formula	case	theory	remark	result
(100)-oriented CoO with a clean surface	ligand transfer O* + SO2Cl2 → O-SO2Cl* + Cl*, which hands Cl to a top Co atom (originally bonded to 5 O), 1.42 nm² cell	r2SCAN+rVV10	not checked against measurements; includes a rearrangement of the surface	reaction energy from the separated reactants to the product -2.20 eV
HCOOH* dissociation to HCOO* and H* on Ir(211) with 1.6 preadsorbed methylcyclopentadienyl groups per nm²	1.82 nm² cell	RPBE//rev-vdW-DF2	not checked against measurements	surface reaction energy ΔE, each adsorbate in its own cell -1.19 eV
α-cristobalite SiO<sub>2</sub>(101) slab terminated by 4.9 single Si–OH groups per nm² of surface	etch step (*NH)2(*O)SiF + HF(g) + NH3(g) → (*NH)2SiF2 + *OH + NH3(g) (HF breaking the Si-O back bond, with NH3 as the proton's relay; NH in place of two of the site's O neighbours), 1.63 nm² cell	HSE06-D3(BJ)//r2SCAN+rVV10 with a CCSD(T) cluster correction	not checked against measurements	net energy change from isolated reactants to isolated products 0.12 eV
Si<sub>2</sub>H<sub>6</sub>* dissociation to 2 SiH<sub>3</sub>* on NiSi(111) (mixed Ni/Si termination) with a PF<sub>3</sub> coverage of 2.6 nm⁻²	1.16 nm² cell	r2SCAN+rVV10//rev-vdW-DF2	not checked against measurements	surface reaction energy ΔE, each adsorbate in its own cell -1.76 eV